First-principles data

Rb<sub>3</sub>AuI<sub>2</sub> (No. 139), (100)-oriented surface, 10.2 Å film by PBEsol => γ<sub>surf</sub> 0.2 J/m2
Ni2ErGe2 (I4/mmm, No. 139) by HSE06 => DOS near E<sub>F</sub> (about ±0.2 eV) 0.464 states/eV per atom, spin polarization P close to the Fermi level -6.48 %, maximum site-projected spin moment 3.032 Bohr magnetons
CoPt<sub>5</sub>Ni<sub>6</sub> (No. 71), (001)-oriented surface, 5.6 Å film by PBEsol+DMFT => largest lasting magnetic moment of any d shell in the paramagnetic regime 1.725 Bohr magnetons, max. instantaneous d moment 1.940 Bohr magnetons
Pt<sub>2</sub>PdNi<sub>4</sub> (No. 160) by PET-OMat-S (machine-learned potential) => min. optical phonon freq. at Γ (imag. as negative) 41.38 cm-1
Mg<sub>3</sub>Au<sub>2</sub>In (No. 26), (110)-oriented surface, 7.9 Å film by PBEsol (remark: doubtful) => DOS near E<sub>F</sub> (about ±0.2 eV) 0.362 states/eV per atom
Fr<sub>2</sub>NbBr<sub>6</sub> (No. 225), (110)-oriented surface, 7.6 Å film by r2SCAN => DOS near E<sub>F</sub> (about ±0.2 eV) 1.483 states/eV per atom
ScBiSe3 (P21/m), (010) surface, 7.9 Å film by TASK => E<sub>vac</sub> − E<sub>CBM</sub> 3.7 eV
Sc4AsSe3 (I4/mmm), Sb substituting for As, 1 in 4 by HSE06 => DOS near E<sub>F</sub> (about ±0.4 eV) 0.390 states/eV per atom
kesterite BeCu<sub>2</sub>SnSe<sub>4</sub>, lead-for-tin substitution (Pb<sub>Sn</sub>), 1 in 4 by HSE06 (remark: doubtful: it includes the strain energy of another functional's geometry) => substitutional energy 0.8 eV
Mo2RhAl (P4/mmm) by r2SCAN => DOS near E<sub>F</sub> (about ±0.4 eV) 0.653 states/eV per atom
Ta2Co3Al3 (P-4m2), Ga substituting for Co (next to 4 Al, 4 Co and 4 Ta), 1 in 12 by r2SCAN => DOS near E<sub>F</sub> (about ±0.4 eV) 0.605 states/eV per atom, spin polarization P close to the Fermi level -24.38 %, net spin magnetisation per cell 18.69 Bohr magnetons, maximum site-projected spin moment 1.630 Bohr magnetons
Ti (R-3m), (11-20) surface, 7.2 Å film by HSE12s => theoretical E<sub>g</sub> 0.0 eV; vs experiment: bulk Ti (P63/mmc): band gap 0 eV (a metal, no gap)
Mo<sub>3</sub>Al<sub>8</sub> (No. 12), lead-for-aluminum substitution (Pb<sub>Al</sub>) (site 4 of 4), 1 in 24 by SOGGA11 (remark: doubtful: it includes the strain energy of another functional's geometry) => substitutional energy 2.7 eV
Ta3MoW2Al2 (I4mm) by MACE-MPA-0 (machine-learned potential) => B<sub>0</sub> 203 GPa
Pd<sub>4</sub>CoNi<sub>3</sub>Ge<sub>4</sub> (No. 121) by r2SCAN => DOS near E<sub>F</sub> (about ±0.4 eV) 0.272 states/eV per atom, mixing energy relative to PdNiGe and PdCoGe in the P4/nmm structure -12.18 meV per atom
Al<sub>3</sub>B<sub>3</sub>As<sub>4</sub>Sb<sub>2</sub> (No. 156), phosphorus-for-arsenic substitution (P<sub>As</sub>) (site 2 of 4), 1 in 12 by TPSS (remark: doubtful: it includes the strain energy of another functional's geometry) => substitutional energy 0.0 eV